DFT results

| crystal | method | remark | thermochemical threshold energy at 0 K [eV] |
|---|---|---|---|
| dissociative electron capture by gaseous RuCl₂(OH) to form the RuCl₂⁻ anion and neutral OH | PBE0-D3(BJ)//ωB97X-D3(BJ) | not checked against measurements; a ground state's spin is unsure | -0.03 |
| the gas-phase dissociative ionization e⁻ + RuH2Cl → RuHCl⁺ + H + 2 e⁻ | r²SCAN-D4//ωB97X-D3(BJ) | not checked against measurements; a species has a lower, rearranged form | 10.94 |